Simulation summary

Pt on W's site in amorphous WN, mean over sites
functional: PBEsol on r2SCAN geometries
remark: not checked against measurements; a learned potential made the glass; some hops differ from the host atom's; some hops don't start from their lowest state; only 2 sites gave a value; sites were chosen for an easy hop of the host's atom
binding energy to a neighboring W vacancy (positive = attractive): -0.68 eV

Si substituting for W in amorphous W50Si20N30, average over sites
functional: RPBE on r2SCAN geometries
remark: not checked against measurements; a learned potential made the glass; some hops differ from the host atom's; some hops don't start from their lowest state; only 2 sites gave a value; sites were chosen for an easy hop of the host's atom
binding energy to a neighboring W vacancy (positive = attractive): 0.18 eV
relative activation energy for vacancy hopping vs W (barrier difference less binding): -0.98 eV

In on W's site in amorphous W4N, mean over sites
functional: RPBE on r2SCAN geometries
remark: not checked against measurements; a learned potential made the glass; only 2 sites gave a value; sites were chosen for an easy hop of the host's atom
binding energy to a neighboring W vacancy (positive = attractive): 0.88 eV